CaAl2P2 [R-3m] by PET-OMAD-S (machine-learned potential) => enthalpy of formation -0.8 eV atom⁻¹
trigonal RhPt₂Ga₂ [P3̄m1] by DFT (r2SCAN) => D(E) averaged from about 0.2 eV below to about 0.2 eV above EF 0.211 states/eV per atom
orthorhombic AgHg₂BS₄ [Pmn2₁] by PET-MAD-S 1.6 (machine-learned potential) => bulk modulus B 66 GPa
monoclinic InAl₇N₅AsP₂ [Pm] by MACE-MPA-0 (machine-learned potential) => bulk modulus B 125 GPa
Ga5AsSb4 [Cm] by M08-HX => theoretical E_gap 3.0 eV; vs measured: GaAs0.2Sb0.8 (alloy, F-43m): band gap = 0.68 eV (polycrystal, 300 K, optical)
monoclinic In₃GaN₃Sb [Pm] by DFT (r2SCAN) (remark: without LO-TO splitting) => ω_max(Γ) 642 cm-1
Sn2GeSi5 [P-42m], +4.5% uniaxial strain along [110], other dimensions held by DFT (r2SCAN) => E_strained − E_unstrained 20.67 meV/atom, uniaxial stress (+ tensile, − compressive) 5.957 GPa
orthorhombic BaLaAgS₃ [Cmcm] by hybrid DFT (HSE06) => cell length a 4.249 angstrom, lattice constant b 13.80 angstrom, c 10.80 angstrom, density 5.041 g cm⁻³, ⟨dNN⟩ 2.702 angstrom, smallest first-neighbour distance of sulfur 2.525 angstrom
tetragonal ordered Sr₀.₇₅Ca₀.₂₅Cl₂ [I4/mmm] by r2SCAN+D3(BJ)-ATM (remark: doubtful) => hole eff. mass (directional harmonic avg.) 1.041 m_e
SrZnOTe [P63mc] by DFT (r2SCAN) => isotropic average of the lattice thermal conductivity tensor at 300 K 4.892 W/mK, 300 K lattice thermal conductivity (LTC) transverse to the c axis 6.169 W/mK, κL along the c axis at 300 K 2.338 W/mK, orientation-averaged phonon thermal conductivity at 300 K for isotopically pure material 4.979 W/mK
alpha-As, -1% [112̄0] uniaxial strain by rVV10 (remark: without LO-TO splitting) => ω_max(Γ) 250 cm-1; vs measured: unstrained As (A7, R-3m): highest zone-centre phonon = 257 cm⁻¹ (A1g mode, approximate, Raman spectroscopy)
tetragonal AuCu₂SbS₄ [I4̄2m], +1% [001] uniaxial strain by DFT-PBEsol => lowest q = 0 optical phonon frequency ν_opt (minus sign if imaginary) 12.09 cm-1
rhombohedral Na₄ZnAs₂ [R3̄m] by DFT (r2SCAN) => conduction-band effective mass 0.19 m_e
FeNi5 [P-6m2] by revTPSS (remark: doubtful: it includes the strain energy of another functional's geometry) => enthalpy of formation 0.0 eV atom⁻¹
triclinic NbTe₂Br₂ [P1̄], under biaxial strain of +3% in the (001) plane by PET-OMat-S+D3(BJ) (machine-learned potential) => atomic volume 29 Å^3/atom
tetragonal La₄SnPb₃O₄ [I4mm] by hybrid DFT (HSE06) => enthalpy of formation -2.2 eV atom⁻¹
orthorhombic LaFe₂C₂ [Fmmm] by HSEsol => atomic volume 12 Å^3/atom
Sc2HfGa [P4/mmm] by optB86b-vdW => D(E) averaged from about 0.2 eV below to about 0.2 eV above EF 0.938 states/eV per atom, avg. Fermi velocity vF 2.788 10⁵ m/s
PbRuTeO6 [P312], -1% biaxial strain in the (0001) plane by DFT-PBEsol => atomic volume 14 Å^3/atom
Ta2CO [P3m1] by DFT-PBEsol (remark: without LO-TO splitting) => ω_max(Γ) 713 cm-1
tetragonal MgSn₂S₂Se [I4/mmm], cell parameters taken from MgPb₂S₂Se by DFT-PBEsol => optical transition energy (median) 2.559 eV
orthorhombic ordered Cd₀.₂₅Hg₀.₇₅Te [Amm2] by PET-MAD-S 1.6 (machine-learned potential) (remark: without LO-TO splitting) => ω_max(Γ) 141 cm-1
trigonal BaTa₂O₆ [P3̄1m] by DFT-PBEsol => n∞ (orientational average) 2.012, signed birefringence (nε − nω) -0.276
Be3HgTe4 [P-43m], +1.5% biaxial strain in the (110) plane by DFT (LDA) (remark: without LO-TO splitting) => ω_max(Γ) 478 cm-1
tetragonal TaPt₆Sn [P4/mmm] by MACE-MPA-0 (machine-learned potential) => bulk modulus B 213 GPa
K2Mg2PBi [P4mm] by r2SCAN+D4 => atomic volume 29 Å^3/atom
monoclinic ordered In₀.₅Ga₀.₅S₀.₅Se₀.₅ [Pm] by r2SCAN+rVV10 => hole eff. mass (directional harmonic avg.) 0.379 m_e
cubic Pt₃Al [Pm3̄m], -0.75% [111] uniaxial strain by MEAM (force field) => lowest q = 0 optical phonon frequency ν_opt (minus sign if imaginary) 128.8 cm-1
Ti2Mg [I4/mmm] by LDA+SOC => atomic volume 18 Å^3/atom
Fr6H2Br3Cl [Cm] by DFT (r2SCAN) (remark: doubtful) => hole eff. mass (directional harmonic avg.) 7.620 m_e
wurtzite BeSe [P6₃mc], under biaxial strain of -1.5% in the (112̄0) plane by DD-r2SCANH => theoretical E_gap 4.5 eV; vs measured: unstrained BeSe (F-43m): band gap = 4.2 eV
trigonal ZrCo₂P₂ [P3̄m1], +2% [112̄0] uniaxial strain by DFT-PBEsol => D(E) averaged from about 0.2 eV below to about 0.2 eV above EF 0.828 states/eV per atom, E_strained − E_unstrained 3.294 meV/atom, uniaxial stress (+ tensile, − compressive) 3.943 GPa